Simulation summary

compound, space group, system, functional, remark, result
a-SiO2 (4.1 OH/nm²), -, "reaction O-H* + SiMe3(NEt2) → O-SiMe3* + HNEt2 (SiMe3(NEt2) = (diethylamino)trimethylsilane), cell footprint 1.45 nm²", r2SCAN+rVV10, this method missed its lab check on barriers; one patch of a glass that a learned potential made; the reference surface relaxed to a lower form; the slab has a lower form, saddle-point energy relative to the isolated reactants -0.66 eV; highest energy barrier from a minimum lying on the path itself 0.62 eV
the gas-phase ligand exchange GeH4 + SiH3N(CH3)2 → GeH3N(CH3)2 + SiH4, -, -, ωB97X-D3(BJ), -, "entropy of activation at 298 K with respect to the free reactants (singlet channel, 1 bar standard state) -162.0 J/(mol K); ΔE_ZPE (singlet TS minus separated reactants) 6.7 kJ mol⁻¹"
germanium (space group Fd-3m) substitutionally doped with indium to 6.8×10²⁰ atoms/cm³ (1.56 atomic percent), -, "neutral dopants on a regular lattice, r2SCAN cell of the dopant-free crystal, SOC off, L valley used for the CBM", LAK on r2SCAN geometries, not checked against measurements, hole Fermi energy (Ev − EF) with the acceptors replaced by host atoms and their holes compensated by jellium 0.321 eV
bare W(110) versus amorphous SiO2 with 4.1 OH per nm², -, "initial uptake of dichlorobis(cyclopentadienyl)hafnium after the inhibitor acetylacetone (enol) (100 Pa; a layer with a one-molecule gap in each cell wherever it stays), precursor at 10 Pa", transition-state theory on r2SCAN+rVV10 (no better than guessing on published processes), "this method missed its lab check on sticking probabilities; first steps on ideal surfaces, not a film's selectivity; one patch of a glass that a learned potential made; the limits are for a further step that takes 1 s or no time; the reference surface relaxed to a lower form; the slab has a lower form; this approach missed its lab check on selectivity; uptake on SiO2 may be too low; uptake on W(110) may be too high", "lower bound on the uptake rate on W(110) relative to that on SiO2 at 150 °C, as log10 0.0; upper estimate of log10 of the uptake rate on W(110) relative to SiO2 at 150 °C 2.0"
(2×1)-reconstructed Si(100) carrying one H on every dimer atom, -, "etch step (*Si)2(*SiH)Si(OH) + H2O(g) + NH3(g) → (*Si)2Si(OH)2 + *SiH2 + NH3(g) (H2O breaking the Si-Si dimer bond, with NH3 as the proton's relay), simulation cell with a 1.18 nm² cross-section parallel to the surface", ωB97M-V//r2SCAN+rVV10, r2SCAN+rVV10 missed its lab check on barriers; a higher saddle may lie on the way; a lower path may exist; the saddle covers only part of the step, activation energy from the adsorbed state 0.88 eV; ΔETS (relative to the separated reactants) 0.02 eV; reverse barrier from the adsorbed products 1.79 eV
Mo(111) slab with a single Al-for-Mo substitution at 2.5 Å depth, -, -, rev-vdW-DF2, this method missed its lab check on pure metals, "E_sub (Al replacing Mo, solid Al and Mo as references) -0.05 eV; segregation energy E_seg with respect to the same type of site at a depth of 5.2 Å (negative if this site is favoured) 0.03 eV"
porous organosilicate glass (SiCOH) with a CH3:Si ratio of 2:3 (Si27C18O45H54 model), -, "reaction Si-O + NH3 → Si-NH2 + H-O of one molecule with one Si-O bond, for one 1.64 Å Si–O bond selected for low transition-state energy, attacked Si coordinated by 3 O and 1 C, leaving O by 2 Si, Si–O–Si angle 128°", rev-vdW-DF2 on r2SCAN+rVV10 geometries, not checked against measurements; the glass is a bond-switching model, E(pre-reaction complex) − E(empty glass) − E(free molecule) -0.08 eV
platinum silicide, Pnma, "suspended (100)-oriented film, 0.84 nm in thickness,, 12 atomic planes, Si termination top and bottom, bulk-truncated d12(Si–Pt) = 0.96 Å, 300 K, I ∥ [010]", r²SCAN, not checked against measurements, ballistic Landauer conductance per unit width at μ − EF = -0.2 eV 6.07 G₀/nm; ballistic Landauer conductance per unit width at μ − EF = -0.1 eV 5.90 G₀/nm; ballistic Landauer conductance per unit width at μ − EF = +0.1 eV 5.34 G₀/nm; ballistic Landauer conductance per unit width at μ − EF = +0.2 eV 4.79 G₀/nm
transition state of the gas-phase reaction Hf(CH3O)(MeCp)2(CH3) + cyclo[NHSiH2NHSiH2] → Hf(cyclo[NSiH2NHSiH2])(CH3O)(MeCp)2 + CH4, -, singlet path; second reactant: a molecular model of a silazane ring of two Si; surface modeled: silicon nitride, ωB97X-D3(BJ), -, length of the breaking Hf–C bond 2.62 Å; MBO(Hf–C) for the breaking bond 0.66; length of the breaking H–N bond 1.20 Å; MBO(H–N) for the breaking bond 0.40; bond-forming Hf···N distance 2.28 Å; forming-bond Hf-N Mayer BO 0.50
gaseous SiPh, -, name: phenylsilicon, ωB97M-V//ωB97X-D3(BJ), -, ground-state spin multiplicity (2S + 1) 2
clean Pt(111), -, "ordered monolayer of the thiol C6H6S (R-SH → RS* + ½ H2, R = phenyl), 1-molecule cell, 3.75 molecules/nm²", optB88-vdW on rev-vdW-DF2 geometries, this kind of calculation missed its lab check; such changes were mostly too negative; noisy by about 0.05 eV, Φ_coated − Φ_uncoated -1.93 eV
a-Ta2O5 (4.7 OH/nm²), -, "tetrakis(dimethylamido)molybdenum adsorbed, surface cell area 1.27 nm², p = 10 Pa", transition-state theory on ωB97M-V//r2SCAN+rVV10, not checked against measurements; one patch of a glass that a learned potential made; the slab has a lower form, "log10 θ_mol,eq (fractional, non-reactive) at 250 °C -5.9"
aqueous cleavage of the Si-O bond of Si(OH)2(O⁻)-OSiH3 (a cluster model of SiO2 in an alkali) by acid hydrolysis with H3O⁺, -, "3 additional explicit water molecules, 1 M etchant, associative mechanism", ωB97M-V/C-PCM//B3LYP-D4, this method missed its lab check, "G_rel of the reactant complex (RC) at 25 °C, with the infinitely separated reactants set to zero -99.4 kJ mol⁻¹; G_rel of the 1st TS (forming Si–O bond, 25 °C, zero at separated reactants) -50.8 kJ mol⁻¹; relative free energy ΔG of the adduct IM1 at 25 °C (separated reactants taken as zero) -52.0 kJ mol⁻¹; G(INT2, adduct) − G(separated reactants) at 25 °C -16.6 kJ mol⁻¹; ΔG(separated reactants → product complex) at 25 °C -78.7 kJ mol⁻¹"
"amorphous mixed oxide of indium, gallium and zinc in the atomic proportions 3:1:1", -, "O atom (bonded to 1 In, 1 Ga and 2 Zn; 3.28 Å from the defect) at an O vacancy (charge 0; the missing O was bonded to 3 In; nearest metals In at 1.7 Å, In at 2.0 Å, In at 2.6 Å, Zn at 3.3 Å and In at 3.6 Å)", HSE06 on r2SCAN geometries, such values missed their lab check; a learned potential made the glass, ¹⁷O quadrupolar coupling constant C_Q -3.05 MHz
"layered hexagonal AlN alloyed with Lu (33.3% of the cation sublattice), flat layers imposed", -, "wz (0001) in-plane lattice, ε∥ = -1%, 1 SQS, Al32Lu16N48", HSE06 on r2SCAN+rVV10 geometries, not checked against measurements, energy relative to the wurtzite film 397.9 meV per formula unit
Cu, Fm-3m, interstitial N at the extrinsic stacking fault on (111), r²SCAN, -, "Q_Bader(N), lowest-energy fault site -1.25 e; dNN(N), lowest-energy fault site 1.912 Å; Bader charge on N in the bulk-like region far from the fault -1.26 e; distance between N and its closest neighboring atom, far from the fault 1.913 Å; relaxation volume far from the fault 9.9 Å^3"
cleavage of the Si–Si bond in the Si cluster model Si(OH)3-SiH2OH by HF in water, -, "3 additional explicit water molecules, 1 M etchant, associative mechanism", LC-ωPBE-D3(BJ)/SMD//B3LYP-D4, this method missed its lab check, "ΔG‡(25 °C, largest rise from reactants or any earlier minimum) 98.5 kJ mol⁻¹; base-10 logarithm of the per-bond Eyring rate in s⁻¹ at 25 °C and an etchant concentration of 1 mol L⁻¹ -4.5"
dissociative electron attachment to gas-phase AlBr2I yielding I⁻ and AlBr2, -, -, B2GP-PLYP-D3(BJ)//ωB97X-D3(BJ), not checked against measurements, thermodynamic energy threshold E_thr at 0 K 0.46 eV
Pd3Si-terminated Fe2P-type Pd2Si(0001) / 2.8 O atoms per nm² / Pd3Si2-terminated Fe2P-type Pd2Si(0001) junction, -, "stacking from bottom to top, close-packed rows parallel, leads aligned", PBEsol, the same calculation in r2SCAN missed its lab check; an idealized interface; the parted faces rebuild; a lower structure may exist, minimum work of separation 2.76 J m-2
oxygen vacancy with incorporated fluorine near the interface between amorphous HfO2 and the amorphous In3GaZn2O8 beneath it, -, 0.8 Å into the a-HfO2 from interface 1, HSE06, one site in one model; the defect moves or rebonds away from this site; a lower structure may be missing; not checked against measurements, "defect passivation energy, F2 molecule reference, mid-gap Fermi level of amorphous In3GaZn2O8 (negative = energy released) -2.60 eV; energy change on passivation from HF, evolving 1/2 H2, with the Fermi level at midgap of amorphous In3GaZn2O8 (exothermic < 0) 0.31 eV"
"InGaZnO4 (amorphous, quench rate = 3 K/ps)", -, "O atom (bonded to 3 In and 1 Ga; 3.50 Å from the defect) at interstitial H (charge -1; as a hydroxyl; nearest metals Ga at 2.5 Å, Zn at 2.5 Å, In at 2.6 Å, In at 2.6 Å and Zn at 3.3 Å)", r²SCAN, "such values missed their lab check; a learned potential made the glass; it may ionize in a larger cell; metals trap two of the electrons, and in HSE06 such forms are almost never as stable as charge +1", ¹⁷O quadrupolar coupling constant C_Q -2.83 MHz; EFG tensor asymmetry 0.83
"C40 VSi2(0001) with a flat, clean surface", -, primitive 2D unit cell of the surface, PBEsol + Boltzmann transport, the same calculation in r2SCAN missed its lab check on pure metals; a lower electronic state was found but not used, "1 − p, with p the Fuchs specularity parameter (0 for specular reflection) 0.131; ⟨Δρ·d⟩ per surface, average over current directions, thick film 3.24 μΩ cm nm; thickness times the resistivity added by one surface of a thick film, for current along whichever of two perpendicular surface axes is less resistive 2.44 μΩ cm nm; thick-film (ρ − ρ_bulk)·d per surface for current along the more resistive of two perpendicular in-plane axes 4.05 μΩ cm nm; pre-relaxation diffuseness 1 - p of electron scattering (0 if perfectly specular) 0.149; dρ/d(1/t) per surface in the thick-film limit for specularity parameter p = 0 24.70 μΩ cm nm"
C, Fd-3m, "O on C's site, in its lowest form at each charge", DD-r2SCAN, -, "minimum principal component of the elastic dipole tensor, charge state -1, Fermi level at the valence band maximum (positive for expansion) -3.9 eV; elastic dipole tensor, middle principal component, q = -1, EF at VBM, positive if the defect expands the lattice 17.4 eV; most positive principal value of the elastic dipole tensor for charge state -1, Fermi level pinned at the VBM (positive for an expansive defect) 28.8 eV"
"amorphous mixed oxide of indium, gallium and zinc in the atomic proportions 5:1:3", -, "O atom (bonded to 3 In; 2.99 Å from the defect) at interstitial H (charge +1; as a hydroxyl; nearest metals In at 2.5 Å, In at 2.7 Å, Zn at 2.8 Å, In at 2.9 Å and In at 3.0 Å)", HSE06 on r2SCAN geometries, "such values missed their lab check; a learned potential made the glass; the sign means little, as η is near 1", ¹⁷O quadrupolar coupling constant C_Q -3.31 MHz